Simulation summary

crystal & symmetry & functional & result \\
\hline
orthorhombic TaFe4B2 & Cmmm, orthorhombic & r2SCAN & magnetic moment on the tantalum atom -0.10 μB; magnetic moment on the boron atom -0.06 μB \\
Gd2CoPo2O6(SO4)2 & P-1 & r2SCAN+U & magnetic moment on the cobalt atom 2.58 μB \\
orthorhombic Ta6Fe5Co & Immm, orthorhombic & r2SCAN & magnetic moment on the cobalt atom 1.54 μB \\
cubic Mn2HfAl & Fm-3m, cubic & r2SCAN & magnetic moment on the manganese atom 3.16 μB; magnetic moment on the hafnium atom -0.47 μB; magnetic moment on the aluminum atom -0.12 μB \\
Ti5SiB2 & I4/mcm & r2SCAN & magnetic moment on the silicon atom -0.05 μB; magnetic moment on the boron atom -0.06 μB \\
cubic NaUF6 & Fm-3m, cubic & r2SCAN+U & magnetic moment on the uranium atom 0.87 μB \\
monoclinic La3CTe & P2_1/m, monoclinic & r2SCAN+rVV10 & magnetic moment on the carbon atom -0.04 μB \\
ZrCr6P4 & P-6m2 & r2SCAN & magnetic moment on the zirconium atom 0.03 μB \\
Sr3CuRhO6 & C2/c & r2SCAN & magnetic moment on the copper atom 0.59 μB; magnetic moment on the rhodium atom -0.49 μB \\
cubic EuAlF6 & Fm-3m, cubic & r2SCAN & magnetic moment on the europium atom 5.87 μB \\
cubic EuMgNiH4 & P2_13, cubic & r2SCAN & magnetic moment on the europium atom 6.70 μB; magnetic moment on the nickel atom -0.04 μB \\
GdBr3·6H2O & P2/c & r2SCAN+rVV10 & magnetic moment on the gadolinium atom 6.89 μB \\
Sr2NiSbO6 & I4/m & r2SCAN+U & magnetic moment on the nickel atom 1.15 μB \\
CuReCl6 & C2/m & r2SCAN+rVV10 & magnetic moment on the copper atom -0.45 μB; magnetic moment on the rhenium atom 1.67 μB \\
tetragonal RaCe2Mn2O7 & I4/mmm, tetragonal & r2SCAN+U & magnetic moment on the cerium atom 0.81 μB; magnetic moment on the manganese atom 3.60 μB \\
orthorhombic NaCrU2O8 & Cmmm, orthorhombic & r2SCAN+U & magnetic moment on the chromium atom 2.45 μB; magnetic moment on the uranium atom 0.04 μB \\